## Ta2Te2Se (C2/m), free-standing 2D crystal, 2L
HSE06+D3(BJ) results
density of states within about 0.2 eV of the Fermi energy: 0.266 states/eV per atom

## Pd7AlGe2 (palladium aluminum germanide) (I4/mmm)
DFT (LDA) results
density of states within about 0.2 eV of the Fermi energy: 0.298 states/eV per atom

## Pt2CuZn intermetallic (I4/mmm), (100) facet, 9.9 Å slab
DFT (r2SCAN) results
density of states within about 0.2 eV of the Fermi energy: 0.334 states/eV per atom

## VSnSSe3 (Pm)
BEEF-vdW results
density of states within about 0.2 eV of the Fermi energy: 0.452 states/eV per atom
degree of spin polarisation around EF: 59.88 %
highest spin magnetic moment among all atomic sites: 1.032 μ_B

## (101)-oriented tetragonal U3Si surface, 9.7 Å slab
DFT (r2SCAN) results
density of states within about 0.2 eV of the Fermi energy: 2.229 states/eV per atom

## Ni2InTe (nickel indium telluride) (Pbcm), (010) facet, 10.2 Å slab
DFT (r2SCAN) results
density of states within about 0.2 eV of the Fermi energy: 0.619 states/eV per atom

## MgLa2Zn intermetallic (Fm-3m), (110) facet, 8.0 Å slab
DFT (PBEsol) results
density of states within about 0.2 eV of the Fermi energy: 0.947 states/eV per atom

## Cu5Ge (copper germanide) (Cmmm), (100) facet, 3.6 Å slab
HISS results
remark: doubtful
density of states within about 0.2 eV of the Fermi energy: 0.230 states/eV per atom

## ScPd4Au intermetallic (Cmmm)
MVS results
density of states within about 0.2 eV of the Fermi energy: 0.326 states/eV per atom

## Ru2Si (ruthenium silicide) (C2/m), (001) facet, 21.7 Å slab
r2SCAN+rVV10 results
density of states within about 0.2 eV of the Fermi energy: 0.642 states/eV per atom

## Ba2MgAu6Al, (11-20) film, about 10 Å thick (on the ordered crystal's own axes), with Pt for the outermost Au
DFT (r2SCAN) results
density of states within about 0.2 eV of the Fermi energy: 0.321 states/eV per atom

## ErAg2In (Fm-3m), (110) surface, 4.9 Å film
DFT (r2SCAN) results
density of states within about 0.2 eV of the Fermi energy: 1.048 states/eV per atom
degree of spin polarisation around EF: -62.78 %
highest spin magnetic moment among all atomic sites: 2.629 μ_B

## Nb4V2Mo3 intermetallic (P-3m1)
DFT (PBEsol) results
density of states within about 0.2 eV of the Fermi energy: 1.000 states/eV per atom
isotropic shear modulus μ (Hill approximation): 50.07 GPa
E_VRH: 139.4 GPa
C11: 273.8 GPa
C12: 180.7 GPa
C13: 185.5 GPa

## NiCu3 intermetallic (I4/mmm), (100) facet, 8.9 Å slab
r2SCAN-L results
density of states within about 0.2 eV of the Fermi energy: 0.483 states/eV per atom

## SrMg2Rh (R3m), (11-20) surface, 11.5 Å film
DFT (LDA) results
density of states within about 0.2 eV of the Fermi energy: 0.568 states/eV per atom

## Au2CuSn3 (C2/m), (100) surface, 6.5 Å film
DFT (PBEsol) results
density of states within about 0.2 eV of the Fermi energy: 0.444 states/eV per atom